amorphous In-Ga-Zn oxide (In:Ga:Zn = 1:1:4), Zn atom (bonded to 4 O; 3.88 Å from the defect) at interstitial H (charge -1; as a hydroxyl; nearest metals In at 2.4 Å, Zn at 2.5 Å, In at 2.6 Å, Zn at 2.6 Å and Ga at 3.5 Å); LAK on r²SCAN geometries (remark: such values missed their lab check; a learned potential made the glass; it may ionize in a larger cell; metals trap two of the electrons, and in HSE06 such forms are almost never as stable as charge +1); ⁶⁷Zn quadrupolar coupling constant C_Q: 17.2 MHz
amorphous InGaZnO4 (a-InGaZnO4), Zn atom (neighbours O at 1.89, 1.95 and 1.99 Å; H at 1.75 Å; nearest metal Ga at 2.97 Å; 1.75 Å from the defect) at an O vacancy holding one H (charge +1; as H on metal; the missing O was bonded to 1 In and 2 Zn; nearest metals Zn at 2.0 Å, In at 2.1 Å, Zn at 2.3 Å, Ga at 2.8 Å and Ga at 3.0 Å); HSE06 on r²SCAN geometries (remark: such values missed their lab check; a learned potential made the glass); ⁶⁷Zn quadrupolar coupling constant C_Q: 21.8 MHz; EFG asymmetry parameter η: 0.55
amorphous In-Ga-Zn oxide (In:Ga:Zn = 1:3:2), Zn atom (with a share of the trapped electrons; neighbours O at 1.92, 2.04 and 2.10 Å; nearest metal In at 2.52 Å; 4.68 Å from the defect) at an O vacancy holding one H (charge -1; as H on metal; the missing O was bonded to 1 In, 1 Ga and 2 Zn; nearest metals Ga at 1.5 Å, Zn at 1.9 Å, Zn at 2.6 Å, In at 2.7 Å and Ga at 3.6 Å); HSE06 on r²SCAN geometries (remark: such values missed their lab check; a learned potential made the glass; it may ionize in a larger cell; metals trap two of the electrons, and in HSE06 such forms are almost never as stable as charge +1); ⁶⁷Zn quadrupolar coupling constant C_Q: -22.8 MHz; EFG asymmetry parameter η: 0.75
amorphous In-Ga-Zn oxide (In:Ga:Zn = 1:1:2), Zn atom (bonded to 3 O; 3.95 Å from the defect) at an O vacancy (charge +2; the missing O was bonded to 2 Ga and 1 Zn; nearest metals Ga at 1.7 Å, Zn at 1.9 Å, Ga at 1.9 Å, Zn at 3.3 Å and In at 3.3 Å); DFT (r2SCAN) (remark: such values missed their lab check; a learned potential made the glass; the structure isn't a minimum in HSE06; includes a lasting rearrangement of the glass); ⁶⁷Zn quadrupolar coupling constant C_Q: 47.1 MHz; EFG asymmetry parameter η: 0.18
amorphous InGaZnO_x (In/Ga/Zn molar ratio 3/1/2), Zn atom (bonded to 4 O; 3.20 Å from the defect) at interstitial H (charge -1; as H on metal; nearest metals Zn at 1.7 Å, In at 1.9 Å, In at 2.8 Å, Zn at 3.0 Å and Zn at 3.2 Å); DFT (r2SCAN) (remark: such values missed their lab check; a learned potential made the glass; usually not the lowest form at this charge; includes a lasting rearrangement of the glass; the sign means little, as η is near 1); ⁶⁷Zn quadrupolar coupling constant C_Q: 14.9 MHz; EFG asymmetry parameter η: 0.93
amorphous InGaZnO_x (In/Ga/Zn molar ratio 2/2/1), Zn atom (bonded to 4 O; 3.45 Å from the defect) at interstitial H (charge -1; as a hydroxyl; nearest metals Ga at 2.4 Å, In at 2.6 Å, In at 2.7 Å, In at 3.2 Å and In at 3.2 Å); HSE06 on r²SCAN geometries (remark: such values missed their lab check; a learned potential made the glass; metals trap two of the electrons, and in HSE06 such forms are almost never as stable as charge +1; includes a lasting rearrangement of the glass); ⁶⁷Zn quadrupolar coupling constant C_Q: -15.5 MHz
amorphous InGaZnO_x (In/Ga/Zn molar ratio 2/1/3), Zn atom (bonded to 4 O; 3.99 Å from the defect) at interstitial H (charge -1; as H on metal; nearest metals In at 1.8 Å, In at 2.5 Å, In at 2.9 Å, In at 3.2 Å and Zn at 3.3 Å); HSE06 on r²SCAN geometries (remark: such values missed their lab check; a learned potential made the glass; usually not the lowest form at this charge); ⁶⁷Zn quadrupolar coupling constant C_Q: 25.2 MHz
amorphous In-Ga-Zn oxide (In:Ga:Zn = 1:3:6), Zn atom (bonded to 4 O at 1.92 to 2.05 Å), defect-free, quenched sample 2; HSE06 on r²SCAN geometries (remark: such values missed their lab check; a learned potential made the glass); ⁶⁷Zn quadrupolar coupling constant C_Q: 17.3 MHz
amorphous Ga-Zn-O with Ga:Zn = 1:5, Zn atom (bonded to 4 O; 3.47 Å from the defect) at an O vacancy (charge 0; the missing O was bonded to 4 Zn; nearest metals Zn at 1.4 Å, Zn at 1.9 Å, Zn at 1.9 Å, Ga at 3.3 Å and Zn at 3.5 Å); LAK on r²SCAN geometries (remark: such values missed their lab check; a learned potential made the glass); ⁶⁷Zn quadrupolar coupling constant C_Q: 15.5 MHz
amorphous InGaZnO_x (In/Ga/Zn molar ratio 4/2/3), Zn atom (bonded to 4 O at 1.98 to 2.02 Å), no defects, quench #4; HSE06 on r²SCAN geometries (remark: such values missed their lab check; a learned potential made the glass); ⁶⁷Zn quadrupolar coupling constant C_Q: 15.8 MHz
amorphous InGaZnO_x (In/Ga/Zn molar ratio 1/2/1), Zn atom (bonded to 4 O; 3.33 Å from the defect) at an O vacancy (charge +2; the missing O was bonded to 3 Ga; nearest metals Ga at 2.5 Å, Ga at 2.7 Å, Ga at 3.3 Å, Zn at 3.3 Å and Zn at 3.4 Å); DFT (r2SCAN) (remark: such values missed their lab check; a learned potential made the glass; includes a lasting rearrangement of the glass; the sign means little, as η is near 1); ⁶⁷Zn quadrupolar coupling constant C_Q: 27.1 MHz; EFG asymmetry parameter η: 0.94
amorphous InGaZnO_x (In/Ga/Zn molar ratio 5/1/6), Zn atom (bonded to 4 O; 2.77 Å from the defect) at interstitial H (charge +1; as a hydroxyl; nearest metals Zn at 2.6 Å, Ga at 2.7 Å, Zn at 2.8 Å, Zn at 2.8 Å and In at 2.9 Å); HSE06 on r²SCAN geometries (remark: such values missed their lab check; a learned potential made the glass); ⁶⁷Zn quadrupolar coupling constant C_Q: 30.4 MHz
amorphous In-Zn-O with In:Zn = 1:3, Zn atom (bonded to 4 O at 1.92 to 2.04 Å), no defects, quench #2; DFT (r2SCAN) (remark: such values missed their lab check; a learned potential made the glass); ⁶⁷Zn quadrupolar coupling constant C_Q: -19.9 MHz; EFG asymmetry parameter η: 0.87
amorphous Ga-Zn-O with Ga:Zn = 1:2, Zn atom (bonded to 4 O at 1.94 to 1.98 Å), no defects, quench #2; r²SCAN with semicore states (remark: such values missed their lab check; a learned potential made the glass); ⁶⁷Zn quadrupolar coupling constant C_Q: -23.4 MHz
amorphous In-Zn-O with In:Zn = 1:1, Zn atom (neighbours O at 1.90, 1.95 and 2.00 Å; H at 1.69 Å; nearest metal In at 3.06 Å; 1.69 Å from the defect) at interstitial H (charge -1; as H on metal; nearest metals Zn at 1.7 Å, In at 1.8 Å, Zn at 2.5 Å, In at 2.8 Å and Zn at 3.3 Å); DFT (r2SCAN) (remark: such values missed their lab check; a learned potential made the glass; usually not the lowest form at this charge); ⁶⁷Zn quadrupolar coupling constant C_Q: -17.7 MHz; EFG asymmetry parameter η: 0.88
amorphous In-Zn oxide (In:Zn = 1:5), Zn atom (bonded to 3 O; 2.44 Å from the defect) at interstitial H (charge -1; as a hydroxyl; nearest metals Zn at 2.3 Å, Zn at 2.4 Å, Zn at 2.4 Å, Zn at 2.5 Å and In at 2.8 Å); HSE06 on r²SCAN geometries (remark: such values missed their lab check; a learned potential made the glass; it may ionize in a larger cell; metals trap two of the electrons, and in HSE06 such forms are almost never as stable as charge +1); ⁶⁷Zn quadrupolar coupling constant C_Q: 47.5 MHz